Task: estimate the optB88-vdW result for Ga₂Au₂Pd₃ [C2/m, No. 12] (remark: doubtful: it includes the strain energy of another functional's geometry).
Answer: enthalpy of formation -0.3 eV atom⁻¹

Q: What does GGA-PBEsol give for K₂SiBr₆ [I4/m, No. 87]?
A: The enthalpy of formation is -1.3 eV atom⁻¹.

Task: estimate the vdW-DF result for Ag₃LaO₄ [Pm3̄n, No. 223].
Answer: enthalpy of formation -1.3 eV atom⁻¹

Task: estimate the PET-OMat-S (machine-learned potential) result for Cd3Hg2S4Se [I-4m2].
Answer: enthalpy of formation -0.4 eV atom⁻¹